Q: What does DD-PBE0 give for H_i in a-Ga-Sn-Zn-O (Ga:Sn:Zn = 1:2:4) (site-averaged) (remark: a learned potential made the glass; not checked against measurements; leaves out levels buried in the valence band, so may be too shallow)?
A: The occupied Kohn–Sham defect level relative to the CBM, q = -1, hydroxyl beside two trapped electrons is -2.07 eV.

Task: estimate the DFT-HSE06 result for oxygen vacancy (V_O) in amorphous indium silicon oxide with In:Si = 5:1 (site-averaged) (remark: a learned potential made the glass; probably too shallow; leaves out levels buried in the valence band, so may be too shallow; some of its traps are shallow in r2SCAN, and may ionise in a larger cell).
Answer: EKS − E_CBM for the filled defect level, q = 0 -1.23 eV